Computed values

Formula	Symmetry	Theory	Remark	Energy of mixing from ZrSnPtS6 and ZrSnPtSe6 in the Cm structure [meV/atom]
PtS$_2$Se$_4$SnZr	Cm	MS1	doubtful: it includes the strain energy of another functional's geometry	-0.452